Simulation summary

bare Mo(110) versus dried amorphous SiO2, with strained, exposed Si and 1.4 free OH per nm², initial uptake of MoCl5 after the inhibitor aniline (100 Pa; a layer with a one-molecule gap in each cell wherever it stays), precursor pressure of 10 Pa by transition-state theory on r²SCAN+rVV10 (no better than guessing on published processes) (remark: this method missed its lab check on sticking probabilities; first steps on ideal surfaces, not a film's selectivity; one patch of a glass that a learned potential made; the slab has a lower form; this approach missed its lab check on selectivity; uptake on Mo(110) may be too high; uptake on dried SiO2 is rough) → log10 of the uptake rate on Mo(110) over that on dried SiO2 (250 °C) 0.0, log10 of the uptake rate on Mo(110) over that on dried SiO2 (400 °C) 0.0, log10 of the uptake rate on Mo(110) over that on dried SiO2 (550 °C) 0.0